First-principles data

Sc2HfTiRu2Co2 in P4mm, 1 + 1 superlattice by r²SCAN => density of electronic states g(E) within roughly 0.4 eV on either side of the Fermi level 0.371 states/eV per atom, near-E_F spin polarization 29.06 %, largest local magnetic moment (spin contribution) 1.240 μB
PdAu4 in Immm by optB86b-vdW => density of electronic states g(E) within roughly 0.4 eV on either side of the Fermi level 0.358 states/eV per atom
ZrTl3Cd3 in R-3m, #166, superlattice with a 1 + 1 repeat by r2SCAN-L => density of electronic states g(E) within roughly 0.4 eV on either side of the Fermi level 0.366 states/eV per atom
TaNbCr4 in F-43m by GGA-PBEsol => density of electronic states g(E) within roughly 0.4 eV on either side of the Fermi level 1.095 states/eV per atom
Rh6IrPt in P4/nmm, 2 + 2 superlattice by LDA => density of electronic states g(E) within roughly 0.4 eV on either side of the Fermi level 1.421 states/eV per atom
MnRh in Pm-3m, #221 by LDA => density of electronic states g(E) within roughly 0.4 eV on either side of the Fermi level 0.884 states/eV per atom, near-E_F spin polarization 53.88 %, largest local magnetic moment (spin contribution) 3.259 μB; vs experimental value: MnRh (tetragonal CuAu (L1_0) type, P4/mmm): ordered moment = 2.3 μB (for Mn, 77 K, neutron diffraction)
Sc6Ru4FeCo in Pmma, #51, superlattice with a 2 + 2 repeat by HSE => density of electronic states g(E) within roughly 0.4 eV on either side of the Fermi level 0.420 states/eV per atom, near-E_F spin polarization -18.66 %, largest local magnetic moment (spin contribution) 2.960 μB
LuScCu2Si2 in P-3m1, 1 + 1 superlattice by LDA => density of electronic states g(E) within roughly 0.4 eV on either side of the Fermi level 0.452 states/eV per atom
ZrSe in Cmcm, #63 by GGA-PBEsol => density of electronic states g(E) within roughly 0.4 eV on either side of the Fermi level 0.371 states/eV per atom
Fe2CoNi4W in P4/mmm, #123, superlattice with a 2 + 2 repeat by GAM => density of electronic states g(E) within roughly 0.4 eV on either side of the Fermi level 0.983 states/eV per atom, near-E_F spin polarization -43.87 %, largest local magnetic moment (spin contribution) 2.993 μB
YSc2Pd3 in P4/mmm, #123 by GGA-PBEsol => density of electronic states g(E) within roughly 0.4 eV on either side of the Fermi level 0.694 states/eV per atom
Sc3B in R-3m, #166 by LDA (VWN) => density of electronic states g(E) within roughly 0.4 eV on either side of the Fermi level 1.462 states/eV per atom
L12 TiPd3 in Pm-3m by LDA => density of electronic states g(E) within roughly 0.4 eV on either side of the Fermi level 0.914 states/eV per atom
AlB2 in P6/mmm, #191 by r²SCAN => density of electronic states g(E) within roughly 0.4 eV on either side of the Fermi level 0.117 states/eV per atom
PdNi2 in P-3m1, #164 by PBEsol+SOC => density of electronic states g(E) within roughly 0.4 eV on either side of the Fermi level 1.495 states/eV per atom, largest local magnetic moment (spin contribution) 0.731 μB, largest orbital moment magnitude on any atom 0.066 μB
VFe2NiPt in P2/c, #13, superlattice with a 2 + 2 repeat by GGA-PBEsol (remark: doubtful) => density of electronic states g(E) within roughly 0.4 eV on either side of the Fermi level 1.108 states/eV per atom, near-E_F spin polarization -25.25 %, largest local magnetic moment (spin contribution) 2.486 μB
Ni4Si in I4/m, #87 by v2-sregTM => density of electronic states g(E) within roughly 0.4 eV on either side of the Fermi level 1.168 states/eV per atom
D022 TaAl3 in I4/mmm, #139 by HSE => density of electronic states g(E) within roughly 0.4 eV on either side of the Fermi level 0.126 states/eV per atom
VPdAu in Pmmm, #47, superlattice with a 1 + 1 repeat by r²SCAN => density of electronic states g(E) within roughly 0.4 eV on either side of the Fermi level 0.790 states/eV per atom
Nb5Cr in Cmmm by optPBE-vdW => density of electronic states g(E) within roughly 0.4 eV on either side of the Fermi level 1.256 states/eV per atom
CV2 in P-3m1 by rev-vdW-DF2 (remark: doubtful: the average over energy may be far from the value at the Fermi level itself, and can even change the other way) => density of electronic states g(E) within roughly 0.4 eV on either side of the Fermi level 0.645 states/eV per atom
Zr2WSiGe in P2/m, #10, superlattice with a 4 + 4 repeat by GGA-PBEsol => density of electronic states g(E) within roughly 0.4 eV on either side of the Fermi level 0.366 states/eV per atom
HfTiPd2Ni2Al2 in P-4m2, #115, superlattice with a 1 + 1 repeat by GGA-PBEsol => density of electronic states g(E) within roughly 0.4 eV on either side of the Fermi level 0.665 states/eV per atom
Ni5CuSb2 in R-3m, #166 by r²SCAN => density of electronic states g(E) within roughly 0.4 eV on either side of the Fermi level 0.573 states/eV per atom
Nb6AlSb in Pm-3, 1 + 1 superlattice by r²SCAN => density of electronic states g(E) within roughly 0.4 eV on either side of the Fermi level 1.040 states/eV per atom
ordered GaSb0.5As0.5 in P3m1, #156, superlattice with a 1 + 1 repeat by GGA-PBEsol => density of electronic states g(E) within roughly 0.4 eV on either side of the Fermi level 0.060 states/eV per atom
Fe4Ni2AlGa in P-4m2, #115, superlattice with a 2 + 2 repeat by TPSS => density of electronic states g(E) within roughly 0.4 eV on either side of the Fermi level 0.580 states/eV per atom, near-E_F spin polarization -15.47 %, largest local magnetic moment (spin contribution) 2.632 μB
CoNiCuSn in Amm2, #38, superlattice with a 1 + 1 repeat by SOGGA => density of electronic states g(E) within roughly 0.4 eV on either side of the Fermi level 0.909 states/eV per atom, near-E_F spin polarization -6.61 %, largest local magnetic moment (spin contribution) 0.423 μB
TaFe2Ni2Zn in P-4m2, #115, superlattice with a 2 + 2 repeat by r²SCAN => density of electronic states g(E) within roughly 0.4 eV on either side of the Fermi level 0.742 states/eV per atom, near-E_F spin polarization -23.53 %, largest local magnetic moment (spin contribution) 2.464 μB
Ta2NiRh in P2/m, 2 + 2 superlattice by LDA => density of electronic states g(E) within roughly 0.4 eV on either side of the Fermi level 0.944 states/eV per atom
Ni3Sb in Pm-3m, #221 by vdW-DF3-opt1 => density of electronic states g(E) within roughly 0.4 eV on either side of the Fermi level 0.772 states/eV per atom
ordered Ta1.5Nb1.5Pt in R32, #155, superlattice with a 1 + 1 repeat by HSE => density of electronic states g(E) within roughly 0.4 eV on either side of the Fermi level 0.723 states/eV per atom